* tetragonal Sc2AsSe (space group P4/mmm), neutral argon in an interstitial position (Ar_i), 32-atom supercell, referenced to the pure elements: r2SCAN+SOC (remark: doubtful: it includes the strain energy of another functional's geometry) defect formation enthalpy ΔH_f 7.9 eV
* Ir8Pt (space group I4/mmm), neutral Ir vacancy (next to 11 Ir and 1 Pt), 27-atom cell, Ir-rich: MACE-MPA-0 (machine-learned potential) defect formation enthalpy ΔH_f 1.7 eV
* tetragonal Ru2ScP2 (space group I4/mmm), neutral argon in an interstitial position (Ar_i), 25-atom supercell, referenced to the pure elements: HSE06 (remark: doubtful: it includes the strain energy of another functional's geometry) defect formation enthalpy ΔH_f 9.2 eV
* Pt2Pd13 (space group P-1), neutral Pd vacancy (site 6 of 7), 30-atom cell, Pd-rich: r²SCAN defect formation enthalpy ΔH_f 1.2 eV
* Hf3TiS2Se6 (space group C2/m), neutral Hf vacancy (next to 4 S and 2 Se), 36-atom cell, from the pure elements: MS-B86bl (remark: doubtful: it includes the strain energy of another functional's geometry) defect formation enthalpy ΔH_f 7.7 eV
* cubic PdCoV6 (space group Pm-3), neutral palladium on the cobalt site (Pd_Co), 32-atom supercell, referenced to the pure elements: MACE-MPA-0 (machine-learned potential) defect formation enthalpy ΔH_f 0.2 eV
* ScAl2B6 (space group P6/mmm), neutral B vacancy, 54-atom cell, from the pure elements: r²SCAN defect formation enthalpy ΔH_f 2.6 eV
* orthorhombic HfAgYS4 (space group Imma), neutral yttrium vacancy (VY), 28-atom supercell, referenced to the pure elements: SevenNet-l3i5 (machine-learned potential) defect formation enthalpy ΔH_f 7.6 eV